BaTh(PO4)2 in C2/c, monoclinic, absolute temperature 600 K | r²SCAN | frequency below which phonons contribute 50% of κ_L in 100 nm grains: 52 cm-1 | frequency below which phonons contribute 90% of κ_L in 100 nm grains: 558 cm-1
Mn2HfSe6 in C2/m, monoclinic, absolute temperature 600 K | r2SCAN+rVV10 | frequency below which phonons contribute 50% of κ_L in 100 nm grains: 52 cm-1 | frequency below which phonons contribute 90% of κ_L in 100 nm grains: 108 cm-1
α-TiAu, absolute temperature 300 K | r²SCAN | frequency below which phonons contribute 50% of κ_L in 100 nm grains: 65 cm-1 | frequency below which phonons contribute 90% of κ_L in 100 nm grains: 217 cm-1
La3AsO3 in C2/m, monoclinic, absolute temperature 300 K | r²SCAN | frequency below which phonons contribute 50% of κ_L in 100 nm grains: 66 cm-1 | frequency below which phonons contribute 90% of κ_L in 100 nm grains: 164 cm-1
brannerite CdV2O6, absolute temperature 600 K | r²SCAN | frequency below which phonons contribute 50% of κ_L in 100 nm grains: 144 cm-1 | frequency below which phonons contribute 90% of κ_L in 100 nm grains: 688 cm-1
NaC2O2 in P21/c, at 300 K | r²SCAN | frequency below which phonons contribute 50% of κ_L in 100 nm grains: 61 cm-1 | frequency below which phonons contribute 90% of κ_L in 100 nm grains: 147 cm-1
Na2Ca3Si3O10 in C2/c, monoclinic, absolute temperature 300 K | r²SCAN | frequency below which phonons contribute 50% of κ_L in 100 nm grains: 81 cm-1 | frequency below which phonons contribute 90% of κ_L in 100 nm grains: 218 cm-1
ordered ZnTe0.2Se0.8 in R3m, rhombohedral, absolute temperature 300 K | r²SCAN | frequency below which phonons contribute 50% of κ_L in 100 nm grains: 60 cm-1 | frequency below which phonons contribute 90% of κ_L in 100 nm grains: 117 cm-1
SrCa8As6 in R-3, rhombohedral, absolute temperature 600 K | r2SCAN+rVV10 | frequency below which phonons contribute 50% of κ_L in 100 nm grains: 50 cm-1 | frequency below which phonons contribute 90% of κ_L in 100 nm grains: 123 cm-1
CoPtF6 in P-31c, trigonal, absolute temperature 600 K | r2SCAN+U | frequency below which phonons contribute 50% of κ_L in 100 nm grains: 62 cm-1 | frequency below which phonons contribute 90% of κ_L in 100 nm grains: 173 cm-1
NiSO4 in Cmcm, at 600 K | r2SCAN+U | frequency below which phonons contribute 50% of κ_L in 100 nm grains: 114 cm-1 | frequency below which phonons contribute 90% of κ_L in 100 nm grains: 290 cm-1
EuBi2O4Br in P4/mmm, tetragonal, absolute temperature 600 K | r²SCAN | frequency below which phonons contribute 50% of κ_L in 100 nm grains: 68 cm-1 | frequency below which phonons contribute 90% of κ_L in 100 nm grains: 329 cm-1